Computed values

HISS gives a Si dangling bond with two C back-bonds and one N back-bond near the nitridated SiO₂/4H-SiC(112̄0) interface (0.6 Å into the 4H-SiC from interface 1, total charge +1, reaction: among the atoms of Si-H, a step that forms C-H) (remark: one path at one site in one model; the end differs between HSE06 and r2SCAN; the same calculation in HSE06 missed its lab check) an energy of the final state relative to the neutral passivated site alone and a hole at the valence edge of 4H-SiC of 1.81 eV. HSE06 predicts that a near-interface C dangling bond backed by three Si, Al₂O₃ on 4H-SiC(0001) (1.0 Å into the 4H-SiC from interface 2, the C face, (000-1), of 4H-SiC against Al2O3, total charge +1, reaction: C-H → bare C + H in a nearby bond) (remark: one path at one site in one model; the products have a lower arrangement; this method missed its lab check) has an energy of the final state relative to the neutral passivated site alone and a hole at the valence edge of 4H-SiC of 0.83 eV.